Computed values

When monoclinic Cs2KInF4 [#8] is calculated with HSE06, the ΔE_mix vs. R3m Cs3InF4 and R3m K3InF4 is 21.20 meV/atom.